DFT results

- YNiZn (P-62m): r2SCAN meta-GGA total magnetic moment per atom 0.00 μ_B/atom
- SnF2 (P42/mnm): r2SCAN meta-GGA total magnetic moment per atom 0.00 μ_B/atom
- MoKO2N (Pbcm, No. 57): r2SCAN+rVV10 total magnetic moment per atom 0.00 μ_B/atom
- strontium tetrasulfide (C2, No. 5): r2SCAN meta-GGA total magnetic moment per atom 0.00 μ_B/atom
- CdKI3 (R3c, No. 161): vdW-DF3-opt2 total magnetic moment per atom 0.00 μ_B/atom
- Ga2MgSi2O8 (Cmce, No. 64): r2SCAN meta-GGA total magnetic moment per atom 0.00 μ_B/atom
- HgLaNaSe3 (R3m, No. 160): r2SCAN+rVV10 total magnetic moment per atom 0.00 μ_B/atom
- sodium magnesium fluoride (Pm-3m, No. 221): HSE06 hybrid DFT total magnetic moment per atom 0.00 μ_B/atom
- Th2PNF2 (P4/nmm, No. 129): r2SCAN meta-GGA total magnetic moment per atom 0.00 μ_B/atom
- TaLiSiO5 (P21/c, No. 14): r2SCAN+rVV10 total magnetic moment per atom 0.00 μ_B/atom
- Al2MgGe3 (I41/amd, No. 141): r2SCAN meta-GGA total magnetic moment per atom 0.00 μ_B/atom
- Zr5CSb3 (P63/mcm, No. 193): r2SCAN meta-GGA total magnetic moment per atom 0.00 μ_B/atom
- SnAuP (Cc, No. 9): optB86b-vdW total magnetic moment per atom 0.00 μ_B/atom
- CaMgSn2O6 (R-3): r2SCAN meta-GGA total magnetic moment per atom 0.00 μ_B/atom
- thallium fluoride (P-43m, No. 215): rev-vdW-DF2 total magnetic moment per atom 0.00 μ_B/atom
- HfMo2O8 (P4/nnc): r2SCAN meta-GGA total magnetic moment per atom 0.00 μ_B/atom
- thallium oxychloride (Pmmn, No. 59): HSE06+D3 total magnetic moment per atom 0.00 μ_B/atom
- HgSn2Br6 (C2/m): r2SCAN+rVV10 total magnetic moment per atom 0.00 μ_B/atom
- CdPd4CsP2 (P4/mmm, No. 123): r2SCAN meta-GGA total magnetic moment per atom 0.00 μ_B/atom
- SrSbI (P4/nmm, No. 129): optB86b-vdW total magnetic moment per atom 0.00 μ_B/atom
- RaPdCd (P-62m): GGA-PBE total magnetic moment per atom 0.00 μ_B/atom
- OsTcB2 (P-6m2, No. 187): r2SCAN meta-GGA total magnetic moment per atom 0.00 μ_B/atom
- Zn3Ni3Li4 (R-3m, No. 166): r2SCAN meta-GGA total magnetic moment per atom 0.00 μ_B/atom
- ScGeS3 (R-3, No. 148): r2SCAN+rVV10 total magnetic moment per atom 0.00 μ_B/atom